First-principles data

[r²SCAN] Au4Pd5Ti (C2/m, no. 12): average Ti Bader charge = 1.63 e, average Pd Bader charge = -0.11 e, average Au Bader charge = -0.28 e
[r²SCAN] Hg5O4Br2 (Ibam, no. 72): average Hg Bader charge = 0.96 e, average O Bader charge = -0.93 e, average Br Bader charge = -0.54 e